Q: What does Boltzmann equation in r²SCAN+U+rVV10 give for MoOF$_{3}$ (space group Cm) (remark: without scattering by spins)?
A: The lattice thermal conductivity in r2SCAN+U with dispersion forces at 300 K in the worst direction is 1.34 W/(m K), the ratio of the best direction's lattice thermal conductivity to the worst's at 300 K by the Boltzmann equation in r2SCAN+U is 4.71 and the mean lattice thermal conductivity at 300 K by the Boltzmann equation in r2SCAN+U is 4.49 W/(m K).